First-principles data

* MoCl5 adsorbed on Ru(0001), with a full layer of H in fcc hollows, coverage 0.99 per nm², intact: r2SCAN+rVV10 length of the shortest adsorbate-to-surface Cl-Ru bond 3.00 angstrom, largest change in d(Mo–Cl) from the free to the adsorbed molecule 0.119 angstrom